silver gold fluoride (AgAuF₇) (Pnma) by DFT-r2SCAN -> formation energy relative to the convex hull 0.0 meV per atom, cohesive energy (E_coh) 2.53 eV atom⁻¹, D_calc 5.21 g/cm3, ΔHf (incl. SOC) -1.177 eV atom⁻¹